Calculated properties

ωB97M-V//PBE0-D3(BJ) predicts that the gas-phase reaction Ti(C5Me5)(OMe)3 + NH3 → Ti(C5Me5)(NH2)(OMe)2 + MeOH (remark: not checked against measurements) has an enthalpy of reaction at 298 K of 61.3 kJ/mol, a Δ<sub>r</sub>G (298 K, 1 bar) of 56 kJ/mol, a Δ<sub>r</sub>G (500 K, 1 bar) of 51 kJ/mol and a Δ<sub>r</sub>G (700 K, 1 bar) of 45 kJ/mol.

PW6B95-D3(BJ)//ωB97X-D3(BJ) gives the vapor-phase ligand metathesis of SiH<sub>2</sub>Cl<sub>2</sub> with Zn(C<sub>2</sub>H<sub>5</sub>)<sub>2</sub> giving SiHCl<sub>2</sub>CH<sub>2</sub>CH<sub>3</sub> and ZnH(C<sub>2</sub>H<sub>5</sub>) (remark: not checked against measurements) a ΔH<sub>rxn</sub> at 298 K of -42.1 kJ/mol.

ωB97M(2)//PBE0-D3(BJ) predicts that the gas-phase reaction HfCl4 + HF → HfFCl3 + HCl has an enthalpy of reaction at 298 K of -21.1 kJ/mol.

ωB97M-V//ωB97X-D3(BJ) gives the gas-phase reaction CoCp2 + Si(NH2)4 → Co(NHSi(NH2)3)Cp + CpH (second reactant: a molecular model of an amino group; surface modeled: silicon nitride) (remark: not checked against measurements; the new group bends back onto the metal, which a surface may not allow; a ground state's spin is unsure) a ΔH<sub>rxn</sub> at 298 K of 70.9 kJ/mol, a free enthalpy of reaction Δ<sub>r</sub>G at 100 °C and 1 bar of 55.1 kJ/mol, a free enthalpy of reaction Δ<sub>r</sub>G at 200 °C and 1 bar of 51.6 kJ/mol, a free enthalpy of reaction Δ<sub>r</sub>G at 300 °C and 1 bar of 48.2 kJ/mol and a free enthalpy of reaction Δ<sub>r</sub>G at 400 °C and 1 bar of 44.9 kJ/mol.

rev-vdW-DF2//PBE0-D3(BJ) gives the gas-phase reaction Al(CH3)2Cp → AlCp + C2H6 (remark: not checked against measurements) an enthalpy of reaction at 298 K of 37.5 kJ/mol.

r²SCAN-D4//PBE0-D3(BJ) predicts that the gas-phase reaction Nb(NtBu)(OiPr)3 → Nb(NtBu)(OH)(OiPr)2 + propene (remark: not checked against measurements) has an enthalpy of reaction at 298 K of 79.5 kJ/mol.

RPBE//PBE0-D3(BJ) predicts that the gas-phase reaction IrF5 → IrF4 + F (remark: not checked against measurements) has an enthalpy of reaction at 298 K of 195.8 kJ/mol.

PBE0-D3(BJ)//ωB97X-D3(BJ) predicts that the gas-phase ligand exchange TiCpCl3 + AlH3 → TiHCpCl2 + AlH2Cl (remark: not checked against measurements) has a ΔH<sub>rxn</sub> at 298 K of -9.6 kJ/mol.

RPBE//PBE0-D3(BJ) gives the gas-phase reaction Nb(CH3O)5 → NbH(CH3O)4 + HCHO (remark: not checked against measurements) an enthalpy of reaction at 298 K of 163.0 kJ/mol.

ωB97M-V//PBE0-D3(BJ) predicts that the gas-phase reaction Al(dmap)Cl2 → Al(CH3)Cl2 + CH3N(CH3)CH2CHO (dmap: 1-dimethylamino-2-propoxide) (remark: not checked against measurements) has an enthalpy of reaction at 298 K of 299.3 kJ/mol.

r²SCAN-D4//PBE0-D3(BJ) gives the gas-phase reaction ZrCp2Me2 + H2O → ZrCpMe2(OH) + CpH (remark: not checked against measurements) an enthalpy of reaction at 298 K of 31.3 kJ/mol.

ωB97M(2)//PBE0-D3(BJ) gives the gas-phase reaction NbOCl3 → NbOCl2 + Cl (remark: not checked against measurements) an enthalpy of reaction at 298 K of 435.4 kJ/mol.

PBE0-D3(BJ)//ωB97X-D3(BJ) predicts that the vapor-phase ligand metathesis of WOCl<sub>4</sub> with SiH<sub>2</sub>I<sub>2</sub> giving WOCl<sub>3</sub>I and SiH<sub>2</sub>ClI (remark: not checked against measurements) has a ΔH<sub>rxn</sub> at 298 K of -3.7 kJ/mol.

CCSD(T)//ωB97X-D3(BJ) predicts that the gas-phase oxidative addition IrCp(CO) + NH3 → IrH(NH2)Cp(CO) (remark: the same calculation in ωB97M-V missed its lab check on transition metals' reaction enthalpies; strong spin-orbit coupling is left out) has a ΔH<sub>rxn</sub> at 298 K of -147.4 kJ/mol.

ωB97M-V//PBE0-D3(BJ) gives the gas-phase reaction GeMe3(NEt2) → GeMe3(NHEt) + C2H4 (remark: not checked against measurements) an enthalpy of reaction at 298 K of 73.3 kJ/mol, a Δ<sub>r</sub>G (298 K, 1 bar) of 22 kJ/mol, a Δ<sub>r</sub>G (500 K, 1 bar) of -13 kJ/mol and a Δ<sub>r</sub>G (700 K, 1 bar) of -47 kJ/mol.

r²SCAN-D4//ωB97X-D3(BJ) predicts that the gas-phase reaction HfCp2Cl2 + cyclo[CH2SiH2CH2SiH2] → Hf(CH2SiH2CH2SiH2Cl)Cp2Cl (second reactant: a molecular model of a carbosilane ring of two Si; surface modeled: a low-k organosilicate) (remark: not checked against measurements) has a ΔH<sub>rxn</sub> at 298 K of -8.2 kJ/mol.

PBE0-D3(BJ) gives the gas-phase reaction TiEt4 + HF → TiEt3F + C2H6 (remark: not checked against measurements) an enthalpy of reaction at 298 K of -230.9 kJ/mol and an entropy of reaction at 298 K and 1 bar of -7 J/(mol K).

CCSD(T)//ωB97X-D3(BJ) predicts that the protonolysis reaction SiCl<sub>4</sub>(g) + H<sub>2</sub>O(g) → SiCl<sub>3</sub>OH(g) + HCl(g) has a ΔH<sub>rxn</sub> at 298 K of -23.5 kJ/mol.

PW6B95-D3(BJ)//ωB97X-D3(BJ) gives the gas-phase conversion of Al(C<sub>2</sub>H<sub>5</sub>)<sub>3</sub> to Al(C<sub>2</sub>H<sub>5</sub>)<sub>2</sub>(SiH<sub>3</sub>) via silylation by Si<sub>2</sub>H<sub>6</sub> with release of SiH<sub>3</sub>CH<sub>2</sub>CH<sub>3</sub> (remark: not checked against measurements) a ΔH<sub>rxn</sub> at 298 K of -8.4 kJ/mol.

r²SCAN-D4//PBE0-D3(BJ) gives the gas-phase reaction GeH3(NHMe) → GeH4 + HN=CH2 (remark: not checked against measurements) an enthalpy of reaction at 298 K of 103.8 kJ/mol.

CCSD(T)//PBE0-D3(BJ) gives the gas-phase reaction Sn(OMe)4 + HF → SnF(OMe)3 + MeOH (remark: not checked against measurements) an enthalpy of reaction at 298 K of -25.8 kJ/mol.

ωB97M(2)//PBE0-D3(BJ) predicts that the gas-phase reaction Al(CH2CHCH2)(N(CH3)2)2 → Al(CH2CHCH2)(N(CH3)2) + N(CH3)2 (remark: not checked against measurements) has an enthalpy of reaction at 298 K of 394.0 kJ/mol.

PBE0-D3(BJ) predicts that the gas-phase reaction SiI3OCH(CH2N(CH3)2)(CH3) → CH3N(CH3)CH2CHCH2 + SiI3OH (remark: not checked against measurements) has an enthalpy of reaction at 298 K of 86.8 kJ/mol and an entropy of reaction at 298 K and 1 bar of 212 J/(mol K).

optB88-vdW//PBE0-D3(BJ) gives the gas-phase reaction SiCl3OH → SiCl3O + H (remark: not checked against measurements) an enthalpy of reaction at 298 K of 492.4 kJ/mol.